First-principles data

SnPtS2Se2 (P2/m), sheet, 2 layers; r2SCAN+D3(BJ); m_e* 0.56 m₀
monoclinic ordered Sn0.25Si0.75O2 (C2); r²SCAN; m_e* 0.72 m₀
H4MgCdO4 (C2/m); PBEsol+D3(BJ); m_e* 0.35 m₀
MgZnSi2O6 (R3); GGA-PBEsol; m_e* 0.36 m₀
SnGeSi8 (P1); r²SCAN (remark: doubtful); m_e* 0.26 m₀
4H-cadmium iodide, two-dimensional (2D) nanosheet, 2 layers thick; PBEsol+D3(BJ); m_e* 0.45 m₀
monoclinic silver tetrachloroaluminate (AgAlCl4) (C2/m), two-dimensional (2D) nanosheet, 2 layers thick; PBE+D3(BJ); m_e* 0.40 m₀
In6Se5S (Cm), sheet, 2 layers; rev-vdW-DF2; m_e* 0.16 m₀
Ba4HfZrSn2O12 (I4/mmm); GGA-PBEsol; m_e* 0.29 m₀
1T-SnSe2 (P-3m1), sheet, 2 layers; LDA; m_e* 0.30 m₀
monoclinic aluminum chloride (AlCl3) (C2/m), two-dimensional (2D) nanosheet, 4 layers thick; PBE+D3(BJ); m_e* 1.20 m₀
rhombohedral Al2B2BaO7 (R32); GGA-PBE; m_e* 0.54 m₀
tetragonal Ba2O8TeW (I-4); GGA-PBE; m_e* 0.98 m₀
triclinic AlAsIn5P5 (P1); GGA-PBE; m_e* 0.06 m₀
GeBiSbTe4 (R3m); LDA; m_e* 0.11 m₀
triclinic Cs4Li3NaO8Si2 (P1); GGA-PBE; m_e* 0.45 m₀